Computed values

Task: estimate the MS-B86bl result for W substituting for Ca in CaCuO2 (space group P4/mmm) (1 in 8) (remark: doubtful: it includes the strain energy of another functional's geometry).
Answer: substitution energy 4.7 eV

Q: What does BEEF-vdW give for a Ga atom occupying a Ti lattice site (3-fold site) in Ti8C5 (space group R-3m) (on 1 of 16 sublattice sites) (remark: doubtful: it includes the strain energy of another functional's geometry)?
A: The substitution energy is 1.7 eV.

Q: What does DFT (r2SCAN) give for a Ti atom occupying a Ga lattice site (site 3 of 6) in Ga6AlP3As4 (space group Cm) (on 1 of 18 sublattice sites)?
A: The substitution energy is 0.5 eV.

Task: estimate the r2SCAN+SOC result for a W atom occupying a Sc lattice site in SrMgSc2Au4 (space group R-3m) (on 1 of 8 sublattice sites) (remark: doubtful: it includes the strain energy of another functional's geometry).
Answer: substitution energy 4.0 eV

Task: estimate the DFT (PBEsol) result for a Ge atom occupying a Sn lattice site in MoRh6Sn (space group P4/mmm) (on 1 of 4 sublattice sites).
Answer: substitution energy 0.1 eV

Q: What does hybrid DFT (HSE06) give for a Mg atom occupying a Sc lattice site (site 4 of 4) in Sc4GaAl3N8 (space group Cm) (on 1 of 8 sublattice sites) (remark: doubtful: it includes the strain energy of another functional's geometry)?
A: The substitution energy is 4.3 eV.

Task: estimate the r2SCAN+D3(BJ) result for a P atom occupying a Se lattice site (site 2 of 4) in NbMo3Se8 (space group P-6m2) (on 1 of 24 sublattice sites).
Answer: substitution energy 1.4 eV

Q: What does PET-OMAD-S (machine-learned potential) give for an In atom occupying a Ga lattice site (site 2 of 4) in Ga7NAs6 (space group I-4m2) (on 1 of 14 sublattice sites)?
A: The substitution energy is 0.5 eV.

Task: estimate the hybrid DFT (HSE06) result for a Zr atom occupying an Al lattice site in purple plague (gold dialuminide) (on 1 of 32 sublattice sites) (remark: doubtful).
Answer: substitution energy 0.4 eV

Q: What does PET-OMat-S (machine-learned potential) give for a Cu atom occupying an Al lattice site in CsCl-type ruthenium monoaluminide (on 1 of 16 sublattice sites)?
A: The substitution energy is 2.1 eV.

Q: What does hybrid DFT (HSE06) give for a Pt atom occupying a Pd lattice site in Pd2AgZn (space group Fm-3m) (on 1 of 16 sublattice sites)?
A: The substitution energy is 0.2 eV.

Q: What does optB86b-vdW give for a Sn atom occupying a Ge lattice site (9-fold site) in Ta4Pt5Ge5 (space group P1) (on 1 of 10 sublattice sites) (remark: doubtful: it includes the strain energy of another functional's geometry)?
A: The substitution energy is 0.0 eV.

Task: estimate the DFT (PBEsol) result for a Se atom occupying a Zn lattice site in ilmenite-type zinc metagermanate (space group R-3) (on 1 of 8 sublattice sites).
Answer: substitution energy 4.8 eV

Task: estimate the DFT (PBEsol) result for Si substituting for As (8-fold site) in La2Ir4InAs3 (space group P-4m2) (1 in 12).
Answer: substitution energy -0.3 eV

Task: estimate the PET-OMat-S (machine-learned potential) result for a Pd atom occupying a Ni lattice site (4-fold site) in Ca2Ni3GaSi4 (space group C222) (on 1 of 9 sublattice sites).
Answer: substitution energy -0.5 eV

Task: estimate the DFT (PBEsol) result for an Au atom occupying a Pt lattice site (11-fold site) in diplatinum silicide (space group P31m) (on 1 of 18 sublattice sites).
Answer: substitution energy 0.6 eV

Q: What does hybrid DFT (HSE06) give for a Cl atom occupying a S lattice site (next to 2 S) in NaTlS3 (space group Cm) (on 1 of 18 sublattice sites) (remark: doubtful: it includes the strain energy of another functional's geometry)?
A: The substitution energy is -0.3 eV.

Task: estimate the DFT (PBEsol) result for Zn substituting for Mg in MgAl2O4 spinel (space group Fd-3m) (1 in 8).
Answer: substitution energy 2.4 eV

Q: What does DFT (PBEsol) give for a Co atom occupying a Mg lattice site in magnesium dicarbide (space group P4_2/mnm) (on 1 of 16 sublattice sites)?
A: The substitution energy is 2.4 eV.

Task: estimate the MACE-MPA-0 (machine-learned potential) result for Pb substituting for Sn (site 2 of 2) in Sn3Ge2Se10 (space group P-3m1) (1 in 9) (remark: doubtful: it includes the strain energy of another functional's geometry).
Answer: substitution energy 1.2 eV

Q: What does PET-OMat-S+D3(BJ) (machine-learned potential) give for As substituting for Se in Zn7S4Se3 (space group R3) (1 in 6)?
A: The substitution energy is 2.0 eV.

Task: estimate the DFT (LDA) result for an Al atom occupying a Zn lattice site in NiZnAs (space group F-43m) (on 1 of 8 sublattice sites) (remark: doubtful: it includes the strain energy of another functional's geometry).
Answer: substitution energy -0.9 eV

Task: estimate the hybrid DFT (HSE06) result for a Na atom occupying a Co lattice site in L21 Co2FeSi (on 1 of 16 sublattice sites).
Answer: substitution energy 4.6 eV

Task: estimate the r2SCAN+SOC result for Zr substituting for Ta in Ta3Cu (space group Pm-3n) (1 in 24) (remark: doubtful: it includes the strain energy of another functional's geometry).
Answer: substitution energy 0.0 eV